Computed values

When the (010) surface of Pb2P2S6 (P21/c) is calculated with r²SCAN+rVV10, the surface energy γ is 0.34 J m-2.

We ran r²SCAN on the (001) surface of Zn₂Cu₅Ge (Pm, No. 6) and found that its surface energy γ is 1.14 J m-2.

We ran r²SCAN+rVV10 on the (102) surface of SnGa₄Sb₂Te (I4̄2m, No. 121) and found that its surface energy γ is 0.67 J m-2.

When the (103) surface of RhNi₂S₄ (Imma, No. 74) is calculated with r²SCAN+rVV10, the surface energy γ is 1.13 J m-2.